Calculated properties

Crystal, Space group, Method, Remark, Result
Dy3MgIn, Cmcm, r²SCAN, 4f moments left out; the magnetic order is undecided, magnetic moment 0.00 μ_B/atom
GeSiTe3, P-31m, rev-vdW-DF2, -, E_f -0.05 eV per atom